Calculated properties

[r2SCAN+rVV10] Si2H6 adsorbed on amorphous HfO2 with 6.7 F per nm², coverage 0.84 per nm², intact (remark: not checked against measurements; one small patch, and a learned potential made the glass; the surface is metastable, as it has a lower form): ΔE_ads (negative means binding) = -0.68 eV
[r2SCAN+rVV10] SiMe3(NHSiMe3) adsorbed on hydroxylated wurtzite ZnO(0001), with 5.6 bridging OH per nm², coverage 0.92 per nm², intact (remark: not checked against measurements; the slab has an unscreened polarization field; a bond of the surface opens): ΔE_ads (negative means binding) = -1.02 eV